Simulation summary

We ran PBEsol on a sheet of GeSb2S2Te2 (space group R3m) (1 layer) (remark: doubtful) and found that its E_vac − E_VBM is 6.3 eV.
We ran MACE-MPA-0 (machine-learned potential) on a (11-20)-oriented surface of ordered GaAs0.4Sb0.6 (space group R3m, #160) (8.4 Å thick film) and found that its surface energy is 0.4 J m⁻².
When SnGeO4 (space group Pmn21) is calculated with PBE, the a is 3.082 angstrom, the unit-cell parameter b is 9.330 angstrom and the lattice parameter c is 4.631 angstrom.
When a (100)-oriented surface of Pb5S2Se2Te (space group I4mm, #107) (6.5 Å thick film) is calculated with PBEsol, the computed band gap is 0.4 eV.
We ran r2SCAN on P substituting for O (site 1 of 4) in SnSiO4 (space group P21) (1 in 16) and found that its net μ_spin per cell is 1 μ_B and its maximum local spin moment is 0.398 μ_B.
When a neutral missing O atom (V_O) (4-fold site) in yttrium hafnate (space group C2/m, #12) (supercell size: 33 atoms, reference: pure elements) is calculated with MACE-MPA-0+D3(BJ) (machine-learned potential), the formation energy is 6.6 eV.
We ran PBE on CoFe2Ni (space group P-6m2, #187) and found that its mean density of states in a window of roughly ±0.4 eV centred on EF is 1.237 states/eV per atom, its spin polarization near the Fermi level is -47.23 % and its maximum local spin moment is 2.432 μ_B.
When a neutral missing Si atom (V_Si) in ordered Ge1.5Si1.5N4 (space group P-6, #174) (supercell of 28 atoms) is calculated with PBEsol (remark: doubtful: the moment doesn't fit the electron count, so bands are partly filled on this k-mesh), the net μ_spin per cell is 3.335 μ_B and the maximum local spin moment is 0.604 μ_B.
When a (10-10)-oriented surface of lithium iodide (space group P6_3mc, #186) (4.0 Å thick film) is calculated with TPSS (remark: doubtful: it includes the strain energy of another functional's geometry), the surface energy is 0.1 J m⁻².
When a sheet of Hf4S3TeSe4 is calculated with PBEsol, the E_vac − E_VBM is 5.2 eV.
We ran PBE on neutral Ge on the Si site (Ge_Si) (site 1 of 2) in GeSi2N4 (space group Cc, #9) (supercell size: 28 atoms, reference: pure elements) and found that its formation energy is 2.3 eV.
When a (10-10)-oriented surface of GaAl5As6 (space group P31m, #157) (6.1 Å thick film) is calculated with MACE-MPA-0 (machine-learned potential), the surface energy is 0.6 J m⁻².
When W2NbTaSi8 (space group P-1, #2) is calculated with LAK (remark: doubtful: it includes the strain energy of another functional's geometry), the TaWSi4–NbWSi4 mixing energy (C2/m endmembers as reference) is -0.350 meV/atom.
When Co9TaTi2 (space group P4/mmm, #123) is calculated with PBE, the mean density of states in a window of roughly ±0.4 eV centred on EF is 1.299 states/eV per atom.
When Cu4CdMgSi2Se8 (space group Pm, #6) is calculated with PBE, the cell volume per atom is 23 Å3/atom.
We ran PBE on a neutral P vacancy (next to 1 Ga and 3 In) in CuPt-ordered InGaP2 (space group R3m) (28-atom cell, from the pure elements) (remark: doubtful: it includes the strain energy of another functional's geometry) and found that its formation energy is 1.9 eV.
When a (111) film of W (about 7 Å thick) is calculated with PW91, the mean density of states in a window of roughly ±0.2 eV centred on EF is 0.915 states/eV per atom.
We ran RPBE on alpha-quartz GeO2 (space group P3221) and found that its computed band gap is 3.3 eV. Experiment gives it a band gap of 6.6 eV (hexagonal, quartz type).
When a neutral As vacancy (site 4 of 5) in In2Al3As5 (space group Cm) (30-atom cell, from the pure elements) is calculated with PBE (remark: doubtful: it includes the strain energy of another functional's geometry), the formation energy is 1.5 eV.
When a (010)-oriented surface of SnGe2Te3 (space group Cm, #8) (6.4 Å thick film) is calculated with PBEsol, the conduction band minimum below the vacuum level is 4.2 eV.
When Al2InSc2N5 (space group C2/m, #12) is calculated with PBEsol, the reciprocal of the direction-averaged inverse hole effective mass is 0.597 m0, the Voigt–Reuss–Hill shear modulus is 140.0 GPa, the Young's modulus (Voigt–Reuss–Hill average) is 343.5 GPa, the νH is 0.227 and the polycrystalline P-wave velocity is 8.681 km/s.
We ran PBE on Al4PAs2Sb (space group P3m1, #156) and found that its a is 4.090 angstrom and its lattice parameter c is 13.47 angstrom.
When a (110)-oriented surface of B2 cesium bromide (6.0 Å thick film) is calculated with HSE06@PBE, the computed band gap is 5.0 eV. In the lab, bulk CsBr (CsCl type, Pm-3m) shows a band gap of 7.3 eV (mostly low-temperature values).
We ran PBE on spinel MnFe2O4 (space group Fd-3m, #227) (remark: not the ground state; doubtful) and found that its net spin moment is 1.7 μB per atom. Experimentally, it has a saturation moment per atom of 0.714 μB (spinel).